{"compound": "Hf₃Cu₂Al₇", "space_group": "R3̄m", "method": "DFT (PBEsol)", "remark": "without LO-TO splitting", "highest phonon wavenumber at q = 0 (without LO–TO splitting) [cm⁻¹]": 514}
{"compound": "MoVSe₄", "space_group": "Pmma", "method": "r²SCAN+rVV10", "density of states within about 0.4 eV of the Fermi energy [states/eV per atom]": 0.383, "near-EF spin polarization [%]": -25.43, "max. atomic spin moment ms [Bohr magnetons]": 0.983}
{"compound": "Ir₃Ni₇", "space_group": "C2/m", "system": "V_Ni× center (site 2 of 4), 30-atom cell", "method": "r²SCAN+SOC", "density of states within about 0.4 eV of the Fermi energy [states/eV per atom]": 1.549}
{"compound": "La2Au3AgAl4", "space_group": "C222", "system": "Sn substituting for Al (site 2 of 3), 1 in 12", "method": "HISS", "density of states within about 0.4 eV of the Fermi energy [states/eV per atom]": 0.398}
{"compound": "Hf₃TiPd₂", "space_group": "P4mm", "system": "V_Pd× center (8-fold site), 24-atom cell", "method": "DFT (PBEsol)", "density of states within about 0.4 eV of the Fermi energy [states/eV per atom]": 0.758}
{"compound": "In2Al3PAs4", "space_group": "Cm", "method": "DFT (PBEsol)", "cell volume per atom [Å³ per atom]": 24.2}
{"compound": "KZnP", "system": "(112̄0) thin film, about 8 Å thick", "method": "DFT (PBEsol)", "ionization potential (IP) [eV]": 3.85}
{"compound": "Al₂B₂P₃Sb (112̄0)", "space_group": "R3m", "system": "7.3 Å film", "method": "HLE17", "ionization potential (IP) [eV]": 6.21}
{"compound": "TaCuGa2", "space_group": "P4/mmm", "system": "Nb substituting for Ta, 1 in 8", "method": "r²SCAN+SOC", "density of states within about 0.4 eV of the Fermi energy [states/eV per atom]": 0.208}
{"compound": "CsYCdBr₆", "space_group": "P312", "method": "r²SCAN+SOC", "remark": "doubtful", "directionally averaged hole effective mass (harmonic mean) [m₀]": 2.449}
{"compound": "CsKMgPb", "space_group": "Ama2", "method": "r2SCAN meta-GGA", "lattice parameter along the a axis [Å]": 6.792, "unit cell dimension b [Å]": 9.066, "c-axis length [Å]": 11.69}
{"compound": "TiCoGe", "space_group": "Pnma", "system": "Ga substituting for Ge, 1 in 8", "method": "DFT (PBEsol)", "substitutional energy [eV]": 0.68}
{"compound": "Ca₅Ir₃O₁₂", "space_group": "P6̄2m", "system": "Hf_Ir center, 1 in 6", "method": "DFT-LDA", "density of states within about 0.4 eV of the Fermi energy [states/eV per atom]": 0.568}
{"compound": "Ti₂CuAl₄", "space_group": "R3m", "method": "PET-MAD-S 1.6 (machine-learned potential)", "E_form [eV per atom]": -0.09}
{"compound": "Nb₂Sn₃", "space_group": "Cmce", "method": "DFT (PBEsol)", "density of states within about 0.4 eV of the Fermi energy [states/eV per atom]": 0.573}
{"compound": "NaBaGaF₆", "space_group": "P312", "system": "Cuᵢ× center, 27-atom cell", "method": "optB88-vdW", "remark": "doubtful", "calculated largest Eg near the Fermi energy [eV]": 2.293}
{"compound": "Rb₂NaHgF₆", "space_group": "I4/m", "method": "DFT (PBEsol)", "lattice parameter along the a axis [Å]": 6.140, "c-axis length [Å]": 9.012}
{"compound": "Sc3Pt2Ag3", "space_group": "P-62m", "method": "DFT (PBEsol)", "E_form [eV per atom]": -0.71}
{"compound": "Hg4Zn3Cd3S6Te4", "space_group": "Cm", "method": "DFT (PBEsol)", "cell volume per atom [Å³ per atom]": 26.6}
{"compound": "SrMgGe₃ (001)", "space_group": "Cmcm", "system": "8.1 Å film", "method": "PET-MAD-S 1.6 (machine-learned potential)", "E_surf [J m-2]": 0.73}
{"compound": "Al₄ZrTi₂O₁₂", "space_group": "R3̄", "method": "HSE06 hybrid DFT", "enthalpy of mixing ΔH_mix from the R3̄ end members Al₄Ti₃O₁₂ and Al₄Zr₃O₁₂ [meV atom⁻¹]": -31.80}
{"compound": "D022 tantalum trialuminide", "space_group": "I4/mmm", "system": "As_Al center (site 2 of 2), 1 in 27", "method": "r2SCAN meta-GGA", "substitutional energy [eV]": 1.42}
{"compound": "La₂Ni₂Ga (100)", "space_group": "Cmmm", "system": "3.9 Å film", "method": "optB88-vdW", "density of states within about 0.2 eV of the Fermi energy [states/eV per atom]": 0.760}
{"compound": "LiBa2CuP2", "space_group": "P-6m2", "system": "(11-20) surface, 8.6 Å film", "method": "r²SCAN+D3(BJ)", "ionization potential (IP) [eV]": 2.89}